Compound & Symmetry & Case & Functional & Remark & Result \\
\hline
orthorhombic SnTi$_{3}$ & - & 4 GPa & HSE06 hybrid DFT & - & density of states within about 0.2 eV of the Fermi energy 0.591 states/eV per atom \\
Mn$_{4}$NiPd$_{3}$ & No. 139 & - & rVV10 & without LO-TO splitting & highest Γ-point phonon frequency 234 cm-1 \\
Cu$_{3}$Se$_{4}$V & No. 215 & Cmm2 starting geometry & MACE-MPA-0 (machine-learned potential) & - & mean atomic volume 22 A^3/atom \\
As$_{6}$NbO$_{12}$ & No. 148 & - & r2SCAN meta-GGA & - & ΔE$_{f}$ -1.5 eV/atom \\
AgPd$_{8}$ & No. 139 & - & DFT (PBEsol) & - & density of states within about 0.2 eV of the Fermi energy 1.795 states/eV per atom; shear modulus (VRH average) 56.76 GPa; Young's modulus (Voigt–Reuss–Hill average) 155.1 GPa; C11 289.0 GPa; C12 117.3 GPa; C13 172.2 GPa \\
CoPt$_{2}$Sc$_{3}$ & No. 123 & 12 GPa & PBEsol+SOC & doubtful & magnetic moment per atom 0.0 μ_B/atom \\
Fe$_{5}$MnPt$_{6}$ & No. 65 & - & DFT (PBEsol) & not the ground state & magnetic moment per atom 1.6 μ_B/atom \\
Bi4S3Te3 & Cm & - & r2SCAN+D3(BJ) & - & hole effective mass (harmonic mean over directions) 1.618 m_e \\
HfNiSi$_{3}$ & No. 10 & (100) biaxial strain, ε$_{∥}$ = +1.6%, ε$_{⊥}$ = 0 & HSE06 hybrid DFT & - & density of states within about 0.2 eV of the Fermi energy 0.153 states/eV per atom; elastic strain energy 9.427 meV atom⁻¹; average in-plane stress (tensile positive) 6.227 GPa \\
InAl4N2As3 & I-4m2 & - & r2SCAN meta-GGA & - & density of states within about 0.2 eV of the Fermi energy 0.098 states/eV per atom; shear modulus (VRH average) 45.84 GPa; Young's modulus (Voigt–Reuss–Hill average) 119.3 GPa; C11 169.0 GPa; C12 69.50 GPa; C13 78.90 GPa \\
LiS & No. 225 & - & r2SCAN+D3(BJ) & - & mean atomic volume 15 A^3/atom \\
Cd$_{3}$Mg$_{3}$S$_{4}$Se$_{2}$ & No. 156 & -1.5% (0001) biaxial strain & HSE06 hybrid DFT & - & calculated lowest direct band-gap energy E$_{dir}$ 2.299 eV; hole effective mass (harmonic mean over directions) 0.506 m_e; elastic strain energy 3.613 meV atom⁻¹; average in-plane stress (tensile positive) -1.440 GPa \\
CdO$_{6}$Sn$_{5}$ & - & two-dimensional (2D) nanosheet & DFT (PBEsol) & - & calculated bandgap energy 1.6 eV \\
Co$_{4}$GeIr$_{2}$PtSi$_{4}$ & No. 107 & - & DFT (PBEsol) & - & density 11.61 g/cc; avg. NN distance r$_{NN}$ 2.406 Å; a-axis length 3.913 Å; length of lattice vector c 18.69 Å; average Ir-site bond length (13 nearest neighbors) 2.699 Å \\
alpha-O$_{3}$W & No. 130 & uniaxial strain ∥ [100]: +3.6% & SevenNet-l3i5 (machine-learned potential) & - & elastic strain energy 9.058 meV atom⁻¹; longitudinal stress in uniaxial tension (+) or compression (−) 6.230 GPa \\
Cs$_{2}$CuKRb$_{2}$Sb$_{2}$ & No. 166 & -2% (10$\bar{1}$0) biaxial strain & HSE06 hybrid DFT & - & calculated lowest direct band-gap energy E$_{dir}$ 1.547 eV; elastic strain energy 2.883 meV atom⁻¹; average in-plane stress (tensile positive) -0.545 GPa \\
Au$_{5}$Cu$_{3}$ & No. 107 & 2 GPa & HSE03 & - & density of states within about 0.2 eV of the Fermi energy 0.246 states/eV per atom \\
Ga3NAs2 & P3m1 & - & DFT (PBEsol) & - & mean atomic volume 19 A^3/atom \\
Fe$_{3}$MnNi$_{12}$ & No. 123 & - & MEAM (force field) & - & compression modulus 183 GPa \\
CSi$_{13}$ & No. 44 & 20 GPa & MACE-MPA-0 (machine-learned potential) & doubtful: it relaxed to a cell whose proportions differ from the given one's by over 8% & mean atomic volume 16 A^3/atom \\
Cd$_{2}$Sn$_{2}$Sr$_{3}$ & No. 71 & - & PET-MAD-S 1.6 (machine-learned potential) & - & shear modulus (VRH average) 20.69 GPa; Young's modulus (Voigt–Reuss–Hill average) 51.35 GPa; polycrystalline Poisson's ratio ν (Hill average) 0.241; longitudinal sound velocity v$_{l}$ (polycrystalline) 3.417 km/s; aggregate shear-wave velocity V$_{S}$ 1.997 km/s; Debye temperature from elastic constants 205.2 K \\
C$_{3}$H$_{12}$AlN & No. 160 & +1.2% (11$\bar{2}$0) biaxial strain & HSE06+D3 & - & calculated bandgap energy 6.6 eV \\
BFe$_{6}$Si$_{2}$ & No. 189 & +3% (0001) biaxial strain & r2SCAN meta-GGA & - & magnetic moment per atom 1.5 μ_B/atom \\
Ge$_{2}$NiSr & No. 63 & -2.4% (010) biaxial strain & r2SCAN meta-GGA & - & density of states within about 0.2 eV of the Fermi energy 0.455 states/eV per atom; elastic strain energy 8.722 meV atom⁻¹; average in-plane stress (tensile positive) -2.989 GPa \\
HfMg$_{2}$N$_{4}$Zr & No. 10 & - & rev-vdW-DF2 & doubtful & CBM effective mass 0.36 m_e \\
spinel Ni$_{3}$Se$_{4}$ & - & - & HSE06 hybrid DFT & - & density of states within about 0.4 eV of the Fermi energy 0.426 states/eV per atom \\
Cs2CdPb & Cmcm & - & SG4 & - & compression modulus 11 GPa \\
FeO$_{6}$Pb$_{2}$Sn & No. 148 & R$\bar{3}$ ordering, 0% unlike pairs & r2SCAN+rVV10 & - & mean atomic volume 16 A^3/atom \\
Re2SSeTe2 & R3m & - & r2SCAN+rVV10 & - & density 9.213 g/cc; avg. NN distance r$_{NN}$ 2.538 Å; a-axis length 3.450 Å; length of lattice vector c 38.75 Å; average Re-site bond length (first coordination sphere) 2.534 Å \\
Co$_{3}$Pd$_{8}$ & No. 12 & - & SOGGA & - & calculated bandgap energy 0.0 eV \\
HfK$_{2}$Li$_{2}$S$_{4}$ & No. 12 & - & r2SCAN meta-GGA & - & Debye temperature from elastic constants 327.7 K \\
RbAgSiF6 & P312 & - & SevenNet-0+D3(BJ) (machine-learned potential) & without LO-TO splitting & highest Γ-point phonon frequency 662 cm-1 \\